DFT results

near-interface Si dangling-bond defect backed by one N and two C at nitrided SiO₂ on 4H-SiC(112̄0), 0.6 Å into the 4H-SiC from interface 1, total charge 0, reaction: Si• + H2O → Si-OH + H | HISS (remark: one path at one site in one model; the bonds that change differ from those named; the reactants have a lower arrangement; not checked against measurements) | reaction energy ΔEr (EFS − EIS) -0.21 eV
O vacancy close to the Al₀.₂₅Ga₀.₇₅N(0001)/Al₂O₃ interface, 1.1 Å into the amorphous Al2O3 from interface 2, the N face, (000-1), of Al0.25Ga0.75N against Al2O3, total charge +2, reaction: among the atoms of H in the O vacancy + H on a nearby anion, a step that breaks Al-O, Al-O, O-Al and O-H and forms O-H | HISS (remark: one path at one site in one model; not checked against measurements) | reaction energy ΔEr (EFS − EIS) -0.46 eV
Si DB backed by three O atoms near the Si₀.₇₅Ge₀.₂₅(110)/SiO₂ interface, Si₀.₇₅Ge₀.₂₅ strained to Si, 4.3 Å into the amorphous SiO2 from interface 2, total charge 0, reaction: Si• + HCl → Si-Cl + H | LC-ωPBE (remark: one path at one site in one model; an end point may not be fully relaxed; not checked against measurements) | reaction energy ΔEr (EFS − EIS) -0.91 eV
normal Ga-O bond in the near-interface region of Al₂O₃ on GaN(0001), 0.1 Å into the amorphous Al2O3 from interface 1, the Ga face, (0001), of GaN against Al2O3, total charge 0, reaction: Ga-O + H2O → Ga-OH + H-O | r2SCAN+rVV10 (remark: one path at one site in one model; an end point may not be fully relaxed; not checked against measurements) | reaction energy ΔEr (EFS − EIS) 0.03 eV
SiO₂/Si₀.₅Ge₀.₅(001) strained to Si, Si dangling bond (backed by two Si and one Ge, a model of the Pb1 centre) near the interface, 1.0 Å into the Si0.5Ge0.5 from interface 1, total charge 0, reaction: Si• + HF → Si-F + H | HSE (remark: one path at one site in one model; the released atom ends up bonded, not free; not checked against measurements) | reaction energy ΔEr (EFS − EIS) 0.29 eV